First-principles data

According to r²SCAN+rVV10, Cs<sub>2</sub>Rh<sub>2</sub>NpS<sub>6</sub> [C2/m] has a hole effective mass along a of 2.9 m_0, a hole mass along the b-axis of 7.2 m_0 and an effective mass of holes along c* of 15 m_0.
At the r²SCAN+rVV10 level, C<sub>5</sub>H<sub>8</sub>AgBrN<sub>2</sub> [C2/c] shows a c-axis hole mass m<sub>h</sub>,c of 3.5 m_0.
At the r²SCAN+rVV10 level, CsCl<sub>3</sub> [Pnma] shows a c-axis hole mass m<sub>h</sub>,c of 2.1 m_0, a hole effective mass along a of 2.2 m_0 and a hole mass along the b-axis of 25 m_0.
According to r²SCAN+rVV10, Na<sub>3</sub>Tm<sub>2</sub>ScTe<sub>6</sub> [C2/m] has a hole effective mass along a of 0.33 m_0, a hole mass along the b-axis of 0.33 m_0 and an effective mass of holes along c* of 2.7 m_0.
According to r²SCAN, Sr4AgF10 [R-3m] has a hole eff. mass (ab plane) of 3.4 m_0.
At the r²SCAN+rVV10 level, Rb2Te5 [C2/m] shows a hole mass along the b-axis of 0.20 m_0, a m<sub>h</sub>* (13° from c*) of 0.46 m_0 and a m<sub>h</sub>* (13° from a) of 0.89 m_0.
According to r²SCAN+rVV10, C<sub>16</sub>H<sub>12</sub>O<sub>3</sub> [P2<sub>1</sub>] has a hole effective mass along a of 4.9 m_0, a hole mass along the b-axis of 6.0 m_0 and an effective mass of holes along c* of 44 m_0.
At the r²SCAN level, ilmenite-type ZnSiO3 [R-3] shows a hole eff. mass (ab plane) of 5.0 m_0 and a c-axis hole mass m<sub>h</sub>,c of 2.0 m_0.
According to r²SCAN+rVV10, RbBBr<sub>4</sub> [Pmn2<sub>1</sub>] has a hole mass along the b-axis of 1.9 m_0, a hole effective mass along a of 3.6 m_0 and a c-axis hole mass m<sub>h</sub>,c of 11 m_0.
At the r²SCAN+U level, MnZrO4 [P2/c] shows a m* of holes at 6° from the c-axis of 2.0 m_0, a hole mass along the b-axis of 8.4 m_0 and a m<sub>h</sub> at 6° to the (100) plane normal of 12 m_0.
At the r²SCAN level, potassium orthogermanate (K<sub>4</sub>GeO<sub>4</sub>) [P2<sub>1</sub>/c] shows a hole mass along the b-axis of 10 m_0 and a hole effective mass along a direction 12° from [10−1] of 48 m_0.
According to r²SCAN+rVV10, C<sub>17</sub>H<sub>15</sub>ClO<sub>2</sub>S [P-1] has a hole effective mass m<sub>h</sub>* at 14° from [010] of 6.9 m_0 and a m<sub>h</sub> at 18° to the (100) plane normal of 8.6 m_0.